At the r²SCAN level, AlCGd2Ni2 in No. 71 shows a mean atomic volume of 17.7 Å^3/atom.
At the r²SCAN level, pyrochlore Lu2O7Sn2 shows a magnetic moment of 0.00 μB per atom.
According to GGA-PBE, the (001) facet of ThCr2Si2-type Co2Si2Sr (different surface termination, without spin polarization) has a surface energy γ of 1.10 J/m².
According to r²SCAN, SiC: 4H-SiC with 4 C added and 1 Si removed, in charge state −2, structure ee6731 has an energy change from the start of 0.15 eV.
According to r²SCAN+rVV10, beta-ClHfN has a mean atomic volume of 16.9 Å^3/atom.
At the r²SCAN+rVV10, with faces that a learned potential relaxed and DFT didn't level, EuPb2Sb2 in P-3m1 (face: (0 0 1)) shows a formation energy of a 5 nm nanoparticle from MLIP-relaxed slabs (no DFT relaxation) of -0.403 eV per atom.
As measured, IKO3 (P1) has an optical gap of 4.02 eV (single crystal, 298 K, optical absorption edge). According to DD-RSH-CAM with spin-orbit coupling, IKO3 in No. 161 has a calculated electronic band gap of 5.45 eV.
According to r²SCAN, the (111) facet of tetragonal Si3Ta5 has a surface energy γ of 2.51 J/m².